Calculated properties

monoclinic Sn2Rh2Ba (space group P21/c) was studied in r2SCAN, where its Drude plasma frequency equals 2.11 eV, its RMS Fermi velocity equals 3.12 ×10⁵ m/s, its figure of merit ρ_0λ equals 36.5 ×10⁻¹⁶ Ω m², its minimum plasma frequency equals 1.67 eV, its maximum plasma energy ħω_p equals 2.31 eV and its electrical resistivity times electron mean free path (ρ·λ) for transport along the best axis equals 29.7 ×10⁻¹⁶ Ω m².
Within r2SCAN, PbSbO2I (space group Cmcm) is found to have a hole effective mass along the c axis of 0.78 m_e, a hole effective mass along the b axis of 1.2 m_e and a hole effective mass along a of 1.2 m_e.
Within r²SCAN+rVV10, tetragonal CaBa2O2I2 (space group I4/mmm) is found to have an E_f of -2.7 eV atom⁻¹.
Within HSE06, rhombohedral VAgI3 (space group R-3) is found to have a theoretical minimum direct band gap of 3.54 eV and a theoretical band gap with SOC of 3.31 eV.
triclinic Bi2Fr2O5 (space group P1) was studied in r2SCAN, where its Bi 6s orbital occupancy per atom equals 1.3, its occupied Bi 6s band center relative to the valence band maximum equals -8.48 eV, its Bi 6p orbital occupancy per atom equals 1.3, its occupied Bi 6p band center relative to the valence band maximum equals -3.09 eV, its O 2p orbital occupancy per atom equals 5.0 and its occupied O 2p band center relative to the valence band maximum equals -1.67 eV.
rhombohedral AcLi2KCl6 (space group R3) was studied in r²SCAN+rVV10, where its E_f equals -2.4 eV atom⁻¹.
Within r2SCAN, tetragonal AlNiV2 (space group P4/mmm) is found to have a 450 nm reflectance of 53 %, a 550 nm reflectance of 54 %, a 633 nm reflectance of 55 % and a 650 nm reflectance of 55 %.
Within r²SCAN+rVV10 shifted to the HSE06 gap, triclinic C2H9NO6P2 (space group P-1) is found to have a 589 nm refractive index for polarization 39° off the c-axis of 1.59, a refractive index at 589 nm in a direction 27° from the a axis of 1.61 and a refractive index for 589 nm light polarised at an angle of 46° to the b-axis of 1.63.